crystal	system	functional	remark	result
the reaction SiH2Br* → SiH2* + Br* on Mo/Si-terminated tetragonal MoSi2(110)	-	optB88-vdW//rev-vdW-DF2	the same calculation in rev-vdW-DF2 missed its lab check	forward barrier Ea,fwd, referenced to the adsorbed reactant 0.12 eV
bond scission of adsorbed (CH3)3CNH2 that gives CH3C(CH2)(CH3)NH2* and H* on tungsten (110)	-	r2SCAN+rVV10//rev-vdW-DF2	the same calculation in rev-vdW-DF2 missed its lab check	forward barrier Ea,fwd, referenced to the adsorbed reactant 0.58 eV; saddle-point energy with respect to the gaseous reactant -1.02 eV
reaction Ir(EtCp)(chd)* → Ir(chd)* + (EtCp)* on Ir(111) precovered with 1.2 (EtCp) per nm²	1.61 nm² cell, chd: 1,3-cyclohexadiene	rev-vdW-DF2	this method missed its lab check on clean surfaces' barriers; DFT didn't follow the whole path; the saddle is mainly another motion than the bond's breaking	forward barrier Ea,fwd, referenced to the adsorbed reactant 0.70 eV
ring-opening reaction of cyclo[C(CH3)(O)CHCHCHCHCH]* to adsorbed CH3C(O)CHCHCHCHCH over Mo(110)	-	rev-vdW-DF2	this method missed its lab check	forward barrier Ea,fwd, referenced to the adsorbed reactant 0.47 eV
cleavage of hydrogen from surface-bound CH3NH, with CH2NH and H both staying adsorbed, on CoSi2(111) terminated by silicon	-	rev-vdW-DF2	this method missed its lab check	forward barrier Ea,fwd, referenced to the adsorbed reactant 1.41 eV
reaction Al(hfac)(CH3)2* → Al(CH3)2* + hfac* on Al-terminated θ-CuAl2(001)	hfac: hexafluoroacetylacetonate	r2SCAN+rVV10//rev-vdW-DF2	the same calculation in rev-vdW-DF2 missed its lab check	forward barrier Ea,fwd, referenced to the adsorbed reactant 0.64 eV; saddle-point energy with respect to the gaseous reactant -1.98 eV
decomposition of adsorbed CH3C(C)NC to adsorbed CH3CC and adsorbed CN on the Ni(111) surface	-	RPBE//rev-vdW-DF2	-	forward barrier Ea,fwd, referenced to the adsorbed reactant 1.26 eV
splitting of SiCl3OH* into SiCl3* and OH* on the tetragonal WSi2(112) surface with silicon as the outermost layer	-	RPBE//rev-vdW-DF2	the saddle is mainly another motion than the bond's breaking; the reactant is unbound in this method, so this means little	forward barrier Ea,fwd, referenced to the adsorbed reactant 0.81 eV
Al(acac)I2* → Al(acac)I* + I* on the Al/Rh-terminated RhAl(110) surface	acac: acetylacetonate	rev-vdW-DF2	this method missed its lab check; an adsorbate has partly split; the barrier may be too low, as DFT didn't follow the whole path	forward barrier Ea,fwd, referenced to the adsorbed reactant 0.14 eV
reaction cyclo[CH2CH2CH2CHCH]* → cyclo[CH2CH2CHCHCH]* + H* on Si-terminated C49-TiSi2(021) (axes a < c < b)	-	r2SCAN+rVV10//rev-vdW-DF2	the same calculation in rev-vdW-DF2 missed its lab check	forward barrier Ea,fwd, referenced to the adsorbed reactant 1.35 eV; saddle-point energy with respect to the gaseous reactant -0.10 eV
SiCl3CH2CHCH2(a) → SiCl2CH2CHCH2(a) + Cl(a) on NiSi(111)-Ni/Si	-	RPBE//rev-vdW-DF2	-	forward barrier Ea,fwd, referenced to the adsorbed reactant 1.11 eV; saddle-point energy with respect to the gaseous reactant 0.54 eV
cleavage of hydrogen from surface-bound CH3CH2CH2CH2, with CH3CH2CH2CH and H both staying adsorbed, on NbSi2(10-12) terminated by silicon	-	r2SCAN+rVV10//rev-vdW-DF2	the same calculation in rev-vdW-DF2 missed its lab check; the barrier may be too low, as DFT didn't follow the whole path	forward barrier Ea,fwd, referenced to the adsorbed reactant 0.93 eV